| formula | space group | functional | excess enthalpy over a mechanical mixture of P4/mmm Sc$_3$Cu$_2$Al and P4/mmm Sc$_3$Cu$_2$In [meV/atom] |
|---|---|---|---|
| Sc$_6$Cu$_4$AlIn | I4/mmm | r²SCAN | 6.812 |